Compound; System; Theory; Remark; Result
Pca2_1 ZrO₂:(La,Al) with 3.12% La and 3.12% Al on the cation sublattice and 1.56% charge-compensating V_O on the O sublattice; mechanically free, single Zr₃₀LaAlO₆₃ SQS, monodomain, long axis as 1, polarization as 3, sign of P taken from the fluorite reference; LDA; not checked against measurements; "stress-form piezoelectric constant (e33) -2.03 C/m2; stress-form piezoelectric constant (e31) -1.11 C/m2; stress-form piezoelectric constant (e32) -1.88 C/m2; stress-form piezoelectric constant (e15) -0.14 C/m2; stress-form piezoelectric constant (e24) 0.61 C/m2"
bare rutile SnO2(110); -; r2SCAN ΔSCF on r2SCAN+rVV10 geometries; its lab check passed, but had no case like this; O 1s core-level binding energy of an interior atom about 6 Å below the surface (relative to vacuum, calibrated against one experimental peak) 536.94 eV
SiH2OC(CH3)(CHC(CH3)(O)) adsorbed on Mo(111); -; rev-vdW-DF2; some starts fell apart, so it may be short-lived; "length of the O–Si bond in the adsorbed state 1.82 Å; length of the Si–H bond in the adsorbed state 1.64 Å"
amorphous HfO2 with 6.7 F per nm²; "surface O atom (bonded to Hf, and to Mo of the adsorbate; 2.2 Å below the adsorbate-free surface's top heavy atom) beside reacted MoO2Cl2 (split into ClMoO2 (on Hf and O) and Cl (on Hf)), coverage 0.84 per nm²"; r2SCAN on r2SCAN+rVV10 geometries; "one small patch, and a learned potential made the glass; the surface is metastable, as it has a lower form; other products may be lower"; "initial-state Bader charge of O (no core hole) -0.98 e; Bader charge of O with the core hole (hole charge included) -0.64 e"
methyl-terminated OSG (SiCOH) with Me/Si ≈ 0.67 (Si₂₇C₁₈O₄₅H₅₄ cell); reaction Si-O + H2O → Si-OH + H-O of one molecule with one Si-O bond, product state for one representative 1.62 Å bond, attacked Si coordinated to 3 O and 1 C, leaving O coordinated to 2 Si at 150° to that bond; r2SCAN+rVV10; the glass is a bond-switching model; "distance between the attacked Si and the leaving O 3.27 Å; separation between the Si under attack and the incoming molecule's O 1.62 Å; separation between the incoming molecule's O and the transferred H 3.06 Å; distance between the leaving O and the transferred H 0.98 Å"
4H-carborundum; Ta at an interstitial site (Taᵢ), most stable geometry for each charge state; r2SCAN; not checked against measurements; "(2+/+) charge transition level above the VBM 1.20 eV; d(E_T − E_V)/dp, +2/+1 level 1 meV/GPa; pressure coefficient of E_C − ε(+2/+1) 1 meV/GPa"
Hacac adsorbed on Al/Rh-terminated RhAl(110); Hacac: acetylacetone (enol); rev-vdW-DF2; -; "change in zero-point energy upon adsorption 0 eV; net Bader charge of the adsorbate -1.14 e; work function shift on adsorption at 1 adsorbate per 1.01 nm² -0.70 eV; largest harmonic frequency of the adsorbed species 3036 1/cm"
zinc blende GaN with Sc on 37.5% of the cation sites; stress-free, one quasi-random Ga30Sc18N48 cell; HSE06 on r2SCAN+rVV10 geometries; not checked against measurements; "valence-band-edge shift from the wurtzite phase, referenced to the anions -0.18 eV; E_CBM − E_CBM(wurtzite), aligned at the anions -0.14 eV"